At the r²SCAN level, interstitial Be in MgO (Fm-3m) (in the lowest form on its migration path) (remark: not checked against measurements) shows an elastic dipole P at charge +2, Fermi level at the valence band maximum, with P_ij = P δ_ij (positive for expansion of the host) of 12.0 eV.
At the r²SCAN level, Re on Ga's site in zinc-blende GaAs (F-43m) (in its lowest form at each charge) shows an elastic dipole P at charge +1, Fermi level at the valence band maximum, with P_ij = P δ_ij (positive for expansion of the host) of 0.8 eV.
At the RPBE level, substitutional Fe in body-centered cubic columbium (remark: the same calculation in PBEsol missed its lab check) shows a diagonal component of the isotropic elastic dipole tensor, P_11 = P_22 = P_33 (positive for lattice expansion) of -8.0 eV.
At the RPBE level, substitutional Zr in Co (cobalt metal) (Fm-3m, cubic) (remark: this method missed its lab check) shows a diagonal component of the isotropic elastic dipole tensor, P_11 = P_22 = P_33 (positive for lattice expansion) of 11.8 eV.
According to HSE06, Sn on Zn's site in zinc-blende ZnS (F-43m) (in its lowest form at each charge) (remark: not checked against measurements) has an elastic dipole P at charge +1, Fermi level at the valence band maximum, with P_ij = P δ_ij (positive for expansion of the host) of 8.8 eV.
According to HSE06, Mo on the Ga site in zincblende gallium monophosphide (F-43m, cubic) (charge-state-specific ground-state geometry) (remark: not checked against measurements) has an elastic dipole P at charge +1, Fermi level at the valence band maximum, with P_ij = P δ_ij (positive for expansion of the host) of 2.3 eV.
According to HSE06, Cu on the Zn site in zincblende zinc monoselenide (charge-state-specific ground-state geometry) (remark: not checked against measurements) has an elastic dipole P at charge -1, Fermi level at the valence band maximum, with P_ij = P δ_ij (positive for expansion of the host) of -1.7 eV.
According to r²SCAN, Ga in an interstitial position in CaF2 (calcium difluoride) (Fm-3m, cubic) (lowest-energy state along the hop path) (remark: a rival form or path lies close; not checked against measurements) has an elastic dipole P at charge +1, Fermi level at the valence band maximum, with P_ij = P δ_ij (positive for expansion of the host) of 11.5 eV.